* CdO₂S₂Zn₃ (No. 38): DFT (PBEsol) volume 17 Å³ per atom
* Ni₂Si₂Y (No. 139), point defect Al_Ni, 1 of 10 replaced: AM05 density of states within about 0.4 eV of the Fermi level 0.530 states/eV per atom